Simulation summary

Crystal; Space group; System; Method; QTAIM charge of the Mo atom with the defect in the +6 charge state [e]; QTAIM charge of the Mo atom with the defect in the +5 charge state [e]
inverse spinel zinc orthostannate; P4122; molybdenum interstitial defect; DFT (r2SCAN); 2.84; 2.59